- Pd2RhSe2 (No. 72): r²SCAN average Bader volume per Pd atom 16.8 Å^3, average Bader volume per Rh atom 14.9 Å^3, average Bader volume per Se atom 18.4 Å^3